Simulation summary

orthorhombic Lu2ZrO5 (space group Cmcm, orthorhombic) | mBEEF | computed band-gap energy 4.98 eV
monoclinic ZnPt20Ag15 (space group Cm, monoclinic) | r²SCAN+SOC | DOS near E_F (about ±0.4 eV) 0.714 states/eV per atom
WVS3Te (space group P3m1), neutral S-on-Te antisite (next to 3 W), 36-atom cell | SCAN+rVV10 | DOS near E_F (about ±0.4 eV) 0.212 states/eV per atom | spin polarisation near the Fermi level -4.99 % | net spin magnetic moment per cell 6.129 Bohr magnetons | maximum spin magnetic moment on a single atom 1.192 Bohr magnetons
trigonal Y3Ag2Al(10-10) (space group P-3m1, trigonal), thickness t = 13.1 Å | rev-vdW-DF2 (remark: doubtful: it includes the strain energy of another functional's geometry) | surface energy per unit area 1.27 J/m²